crystal & symmetry & method & remark & TiC–VC mixing energy (Fm-3m endmembers as reference) [meV atom⁻¹] \\
\hline
TiV$_3$C$_4$ & Pm-3m & HSE & doubtful: it includes the strain energy of another functional's geometry & 16.77 \\